First-principles data

## CaGeZn (No. 187)
PBEsol results
near-Fermi-level density of states (DOS, window half-width ≈ 0.2 eV): 0.271 states/eV per atom
Voigt–Reuss–Hill shear modulus: 40.21 GPa
Hill Young's modulus EH: 97.18 GPa
C11: 151.5 GPa
C12: 35.91 GPa
C13: 26.89 GPa

## (0001) La2PPd6 surface (No. 166), film 5.7 angstroms in thickness
HISS results
near-Fermi-level density of states (DOS, window half-width ≈ 0.2 eV): 0.612 states/eV per atom

## (001) plutonium monosilicide surface (No. 62), film 5.6 angstroms in thickness
PBEsol+SOC results
near-Fermi-level density of states (DOS, window half-width ≈ 0.2 eV): 3.179 states/eV per atom
largest single-site spin moment (m_max): 5.113 μB
largest single-atom μ_orb (magnitude): 2.514 μB

## Nb2W (No. 139)
SG4 results
near-Fermi-level density of states (DOS, window half-width ≈ 0.2 eV): 0.946 states/eV per atom
⟨vF⟩: 5.461 10⁵ m/s

## (100) CaMnP2Rh surface (No. 119), film 5.9 angstroms in thickness
r2SCAN results
near-Fermi-level density of states (DOS, window half-width ≈ 0.2 eV): 0.513 states/eV per atom
spin polarization near the Fermi level: 4.41 %
largest single-site spin moment (m_max): 3.382 μB

## (110) Ag5CaLa4 surface (No. 123), film 7.8 angstroms in thickness
BLYP results
near-Fermi-level density of states (DOS, window half-width ≈ 0.2 eV): 1.141 states/eV per atom

## (101) AgCu4 surface (No. 123), film 10.6 angstroms in thickness
r2SCAN results
near-Fermi-level density of states (DOS, window half-width ≈ 0.2 eV): 0.304 states/eV per atom

## (100) Co4MnNi4 surface (No. 139), film 7.4 angstroms in thickness
HSE06 results
near-Fermi-level density of states (DOS, window half-width ≈ 0.2 eV): 0.221 states/eV per atom
spin polarization near the Fermi level: -0.45 %
largest single-site spin moment (m_max): 3.842 μB

## (001) C3MoTi2 surface (No. 62), film 4.6 angstroms in thickness
r2SCAN results
remark: doubtful
near-Fermi-level density of states (DOS, window half-width ≈ 0.2 eV): 0.499 states/eV per atom

## (10-10) Cr2Mn surface (No. 164), film 10.2 angstroms in thickness
vdW-DF3-opt1 results
near-Fermi-level density of states (DOS, window half-width ≈ 0.2 eV): 1.374 states/eV per atom

## (110) Au5Cu surface (No. 123), film 8.1 angstroms in thickness
HSE06 results
near-Fermi-level density of states (DOS, window half-width ≈ 0.2 eV): 0.252 states/eV per atom

## BaRh2Sb (R-3m), (10-10) surface, 5.2 Å film
PBEsol results
near-Fermi-level density of states (DOS, window half-width ≈ 0.2 eV): 0.885 states/eV per atom

## W5Ag3 (Immm), (100) surface, 8.3 Å film
LDA results
near-Fermi-level density of states (DOS, window half-width ≈ 0.2 eV): 0.840 states/eV per atom

## CTaTiZn, film with its surfaces parallel to the (11-20) planes, film thickness ~9 Å, plane indexed on the ordered lattice, Zr replacing the outermost Ti atoms
r2SCAN results
near-Fermi-level density of states (DOS, window half-width ≈ 0.2 eV): 0.507 states/eV per atom

## (10-10) C14 Laves phase Cr2Ti surface, film 8.4 angstroms in thickness
r2SCAN results
near-Fermi-level density of states (DOS, window half-width ≈ 0.2 eV): 1.113 states/eV per atom

## Mg3Ir2PtIn3 (P-62m)
HSE06 results
near-Fermi-level density of states (DOS, window half-width ≈ 0.2 eV): 0.346 states/eV per atom